Simulation summary

With DFT-r2SCAN, we obtain for Nb2VC2 (C2/m) a ΔE_f of -0.61 eV per atom.
With DFT-r2SCAN, we obtain for Li2 Nb1 O6 Ta1 (R3) a ΔE_f of -2.87 eV per atom.
With r²SCAN+rVV10, we obtain for O6 Ru1 Y2 (P2₁/c) a ΔE_f of -2.60 eV per atom.
Calculations on Ga1 In15 S48 Sc16 (P1) with HSE06+D3 yield a ΔE_f of -1.43 eV per atom.